{"formula": "[NbO2(OH)3]2- (solvent: water)", "case": "singlet trigonal-bipyramidal complex", "xc": "B3LYP-D4/C-PCM with 12 explicit outer waters", "average Nb=O bond length [Å]": 1.815, "average niobium–hydroxide bond distance [Å]": 2.051, "average number of H-bonds donated to outer-shell waters": 1.5, "average hydrogen-bond number ⟨N_HB⟩ (donor: outer waters, acceptor: solute)": 9.5}
{"formula": "[NbO(OH)2(H2O)3]⁺(aq)", "case": "singlet with an octahedral ligand arrangement", "xc": "B3LYP-D4/C-PCM with 12 explicit outer waters", "average Nb=O bond length [Å]": 1.757, "average niobium–hydroxide bond distance [Å]": 1.910, "mean niobium–oxygen distance for inner-sphere water ligands [Å]": 2.241, "average number of H-bonds donated to outer-shell waters": 7, "average hydrogen-bond number ⟨N_HB⟩ (donor: outer waters, acceptor: solute)": 2.3}